stannic oxide in P4₂/mnm, tetragonal, (110) slab, rutile form, slab 16.8 Å thick, relaxed with (1×1) periodicity, cleavage between atomic layers separated by 0.75 Å, top and bottom terminated by O, for the tin lying 1.17 Å deeper than the outermost atom / r2SCAN meta-GGA / outward displacement from the bulk site 0.18 Å / lateral displacement from the bulk site 0.00 Å / Bader charge 2.53 e / shortest Sn-O distance 1.981 Å
solid Os(C9H12)(acac)2 (C9H12 has SMILES C1=CC2CC=CC(C1)C2), molecular crystal, space group P-1, 2 formula units per primitive cell, hypothetical packing copied from the Ru analogue / r²SCAN+rVV10//rev-vdW-DF2 (remark: the same calculation in rev-vdW-DF2 missed its lab check on differences between like compounds; melting and decomposition are ignored) / log10 of the vapor pressure in Pa (25 °C) -6.2 / log10 of the vapor pressure in Pa (125 °C) -0.2 / log10 of the vapor pressure in Pa (175 °C) 1.8 / log10 of the vapor pressure in Pa (225 °C) 3.4 / sublimation temperature at a vapor pressure of 1 Torr 458 K